DFT results

According to PET-OMat-S (machine-learned potential), CdZr3C2 (P63/mmc) has an elastic tensor component C$_{44}$ of 44.98 GPa, an isotropic Poisson ratio (VRH) of 0.259, a v$_{L}$ (polycrystal) of 5.529 km/s, a transverse sound velocity v$_{t}$ of the polycrystalline aggregate of 3.151 km/s and an elastic-constant Debye temperature T$_{D}$ of 407.9 K.
According to PET-OMat-S (machine-learned potential), intermetallic PdCoPt$_{2}$ (P4/mmm, #123) has an elastic tensor component C$_{44}$ of 91.86 GPa, an isotropic Poisson ratio (VRH) of 0.332, a v$_{L}$ (polycrystal) of 4.309 km/s, a transverse sound velocity v$_{t}$ of the polycrystalline aggregate of 2.160 km/s and an elastic-constant Debye temperature T$_{D}$ of 295.6 K.
Experiment gives In (I4/mmm) a C44 of 6.5 GPa (tetragonal, single crystal, 298 K, adiabatic). At the r2SCAN level, In (I4/mmm) shows an elastic tensor component C$_{44}$ of 2.83 GPa.
According to r2SCAN, RbFeF$_{6}$ (rubidium iron fluoride) (R$\bar{3}$m, #166) (on the lattice of RbRuF6) has an elastic tensor component C$_{44}$ of 3.40 GPa and a highest spin moment of any atom of 2.513 Bohr magnetons.